The etch step (*N)SiF3 + HF(g) → *NH + SiF4(g) (HF breaking the last Si-N back bond, with a neighbouring group of the surface as the proton's relay; once the site has reacted with 2 HF; the site also has a dative bond to *NH2) on amorphous Si3N4 with 4.3 NH2 and 4.3 NH per nm² (at the Si that starts bonded to F at 1.61, F at 1.61, F at 1.63, N at 1.73 and N at 2.15 Å, whose 1.73 Å bond breaks, 1.16 nm² cell) was studied in r2SCAN+rVV10 (remark: one patch of a glass that a learned potential made; one site of one small amorphous model; the saddle covers only part of the step; the surface is metastable, as it has a lower form), where its ZPE(TS) − ZPE(adsorbed reactant) equals -0.06 eV and its zero-point energy correction to the TS energy with respect to the isolated reactants equals 0.01 eV. Within r2SCAN with a full core hole, an O atom (neighbours Ga at 1.87 Å (which has 4 O), Zn at 1.95 Å (4 O), Zn at 2.01 Å (5 O), Zn at 2.43 Å (5 O)) in amorphous InGaZnO4 (cooled at 270 K/ps) (defect-free, quenched sample 6, 1 eV broadening, energy scale calibrated to ZnO's measured peak) (remark: not checked against measurements; a learned potential made the glass) is found to have an O K-edge XAS cross section at the maximum of the sole peak of 1.29 Mb. the PtSSe/PtS2 heterobilayer (PtSSe on top, ordered Se-Pt-S from the bottom) at the midpoint between the AbC AbC and AbC BcA stackings (stacking written from the bottom layer up, anion sites capitalized, lattice mismatch fully accommodated by strain) was studied in HSE06-D3(BJ) on r2SCAN+rVV10 geometries (remark: not checked against measurements; sensitive to the layer spacing, which this method didn't relax), where its total energy relative to the AbC AbC-stacked bilayer equals 58.69 meV per unit cell. Within LAK on r2SCAN geometries, cubic BN (F-43m) containing 1.3×10²¹ cm⁻³ substitutional S on N sites (1.56% site fraction) (periodically doped with neutral impurities, r2SCAN cell parameters from before doping, excluding SOC) (remark: not checked against measurements) is found to have a carrier group velocity at the Fermi surface divided by that of the pristine host band, corrected for the array's zone folding of 0.96, a Fermi-surface spectral weight of the unfolded band of 96 %, a S-projected weight of the band at E_F of 6.2 % and a percentage contribution of the replaced atom to the undoped band at the Fermi level of 0.6 %. Within harmonic transition-state theory on optB88-vdW//rev-vdW-DF2, the reaction Ir(MeCp)(cod)* + O* → Ir(cod)* + cyclo[C(CH3)(O)CHCHCHCH]* on Ir(111) precovered with 7.4 O per nm² (1.61 nm² cell, cod: 1,5-cyclooctadiene) (remark: the same calculation in rev-vdW-DF2 missed its lab check on clean surfaces' barriers; includes a transfer of charge that depends on the cell, and is probably overstated; the barrier may be too high, as the path starts above the reactants' lowest state; the path may rise further; only an estimate, as no saddle converged; may be too fast, as any rise to the separated fragments isn't counted) is found to have a log10(k_f/s⁻¹) at 200 °C, per site at unit coverages of -15.4, a log10(k_f/s⁻¹) at 300 °C, per site at unit coverages of -10.4 and a log10(k_f/s⁻¹) at 400 °C, per site at unit coverages of -6.9. Within r2SCAN+rVV10, WCl5 on fluorinated anatase TiO2(101) (5.2 terminal and 5.2 bridging F per nm²) (undissociated, 0.86 molecules/nm²) (remark: the gap nearly closes, so it's sensitive to the cell and method) is found to have a net charge of the adsorbed species by Bader partitioning of 0.52 e, an E_vac(after adsorption) − E_vac(before adsorption) of -0.97 eV and a size of the Hirshfeld-partitioned spin moment on the adsorbed species of 0.37 Bohr magnetons. Within RPBE ΔSCF on r2SCAN+rVV10 geometries, a surface Ni atom (bonded to 9 Ni, and to C of the adsorbate; 0.1 Å above the adsorbate-free surface's top heavy atom; one of 6 alike) beside reacted Mo(CO)6 (split into C5MoO5 (on Ni) and CO (on Ni)) on bare Ni(111) (coverage 1.20 per nm²) (remark: its lab check passed, but had no case like this; its calibration, in a metal, may not carry over; other products may be lower; about the mean of a spin-split line) is found to have a Ni 2p3/2 core-level binding energy relative to E_F (calibrated against one experimental peak) of 852.16 eV. Within harmonic transition-state theory on RPBE//rev-vdW-DF2, the elementary step AlH(CH3)2* → AlH(CH3)* + CH3* over the Al/Rh termination of RhAl(110) after deposition of 15.8 Al atoms per nm² (1.01 nm² of surface per periodic cell) (remark: the surface itself rearranges; an adsorbed state may be short-lived) is found to have a log10 of the backward rate constant in site⁻¹ s⁻¹ at 300 °C and unit coverages of 9.6. A Ga atom (bonded to 4 O; 3.11 Å from the defect) at interstitial H (charge +1; as a hydroxyl; nearest metals Ga at 2.5 Å, In at 2.7 Å, Zn at 2.8 Å, Ga at 3.1 Å and In at 3.1 Å) in amorphous In-Ga-Zn oxide (In:Ga:Zn = 3:2:1) was studied in r2SCAN meta-GGA (remark: such values missed their lab check; a learned potential made the glass; includes a lasting rearrangement of the glass), where its gallium-71 quadrupolar coupling C_Q equals 19.7 MHz and its η_Q equals 0.72. Within r2SCAN+rVV10, α-quartz SiO2(10-10) with 7.6 vicinal silanols per nm², after adsorbing 4.6 HF per nm² (simulation cell with a 1.31 nm² cross-section parallel to the surface) (remark: from a provisional projection) is found to have an ICOHP(H-O), mean for added H bonded to 1 O of -8.79 eV and a mean ICOBI per H–O bond, added H with 1 O neighbors of 0.71. A surface Hf atom (bonded to 6 O, and to F of the adsorbate; 1.6 Å below the adsorbate-free surface's top heavy atom) beside intact adsorbed SiMe3F on hydroxylated monoclinic HfO2(-111) surface (2.3 terminal OH/nm², 2.3 bridging OH/nm²) (adsorbed at a surface density of 0.76 × 10¹⁴ per cm²) was studied in HSE06 ΔSCF on r2SCAN+rVV10 geometries (remark: its lab check passed, but had no case like this; at best metastable, as a reacted form is lower; less sure for a transition metal in a compound), where its XPS chemical shift of Hf 4f7/2 from the substrate component equals 0.39 eV. An O atom (bonded to 1 In and 3 Zn at 1.92 to 2.20 Å) in amorphous In-Zn-O with In:Zn = 1:3 (defect-free quenched configuration #6) was studied in r2SCAN meta-GGA (remark: such values missed their lab check; a learned potential made the glass), where its nuclear quadrupole coupling constant C_Q of ¹⁷O equals 2.87 MHz and its η_Q equals 0.09. the attack by the O atom of aqueous NH2OH on Ga2O3 (modeled by the Ga(OH)2(H2O)-OGa(OH)2(H2O) cluster) with rupture of the Ga–O bond (3 additional explicit H₂O, etchant at 1 mol L⁻¹, path starting with binding of the new group at the metal center) was studied in ωB97M-V/C-PCM//B3LYP-D4 (remark: this method missed its lab check; the change with temperature is unreliable; the metal has fewer neighbors than in many solids, so may react far more easily than its film; the metal may hold too few waters; ωB97M-V's barriers on metals are below measured ones; forms with a further bridge, which can be much lower, were left out), where its log10 of the reaction rate per bond in 1/s from the Eyring equation at 80 °C with 1 M etchant equals 8.0. Within PBEsol on r2SCAN geometries, Si on Ir's site in IrAl in Pm-3m (remark: not checked against measurements) is found to have a Si impurity formation energy, referenced to bulk Si and bulk Ir of 2.91 eV. Within rev-vdW-DF2, CCHCC* → CHCC* + C* on the (101) facet of θ-CuAl2, Al/Cu-terminated (remark: not checked against measurements; the surface itself rearranges) is found to have a reaction energy with each species adsorbed separately of -0.06 eV. An O atom (bonded to 2 In and 2 Ga; to 1 In and 2 Ga without the defect; 3.03 Å from the defect) at interstitial H (charge -1; as H on metal; nearest metals Ga at 1.5 Å, In at 2.3 Å, Ga at 2.3 Å, Ga at 3.5 Å and Ga at 3.5 Å) in amorphous In-Ga-O with In:Ga = 1:5 was studied in HSE06 on r2SCAN geometries (remark: such values missed their lab check; a learned potential made the glass; usually not the lowest form at this charge; includes a lasting rearrangement of the glass), where its nuclear quadrupole coupling constant C_Q of ¹⁷O equals -4.98 MHz.